Within DFT (r2SCAN), Ta4WMoAg2 intermetallic (space group Amm2) is found to have a density of states within about 0.2 eV of the Fermi level of 0.737 states/eV per atom.
Within MS-PBEl, YMgLa2 intermetallic (space group Fm-3m) (on the lattice of CaMgLa2) is found to have a density of states within about 0.2 eV of the Fermi level of 1.319 states/eV per atom and a mean Fermi velocity of 3.061 10⁵ m/s.
Within DFT-LDA, YPd7 intermetallic (space group Fm-3m) is found to have a density of states within about 0.2 eV of the Fermi level of 1.079 states/eV per atom.
Within DFT (r2SCAN), AgCuAl6 intermetallic (space group Cmmm) is found to have a density of states within about 0.2 eV of the Fermi level of 0.285 states/eV per atom.